Simulation summary

OFR2 gives Ni2RuTaO6 in #146 (remark: doubtful: it includes the strain energy of another functional's geometry) a ΔE_f of -1.5 eV per atom.